Calculated properties

C_i near the a-Al2O3/a-InGaZn4O7 interface, 0.1 Å into the amorphous Al2O3 from interface 2, bonded to 2 O + 1 Zn at charge +3, bonded to 1 Ga + 1 O + 1 Zn at charge 0
functional: HISS
remark: one site in one model; shallow levels aren't counted; includes a wider rearrangement of the stack; a charge that is stable in HSE06 wasn't tried in r2SCAN; the defect moves or rebonds away from this site
stable charge state q at EF = EV (amorphous InGaZn4O7): 3 e
thermodynamically stable charge state for EF at the a-InGaZn4O7 CBM: 2 e